Computed values

InGa3P3Sb in R3m
functional: GGA-PBEsol
remark: without LO-TO splitting
highest-frequency Γ mode without LO–TO splitting: 345 cm-1